First-principles data

compound	space group	functional	bulk modulus B$_{0}$ [GPa]
Pt$_{2}$Ag$_{7}$	P$\bar{6}$2m	PET-OMAD-S (machine-learned potential)	138
GaSiSn$_{2}$Bi$_{2}$	Pm	DFT (r2SCAN)	27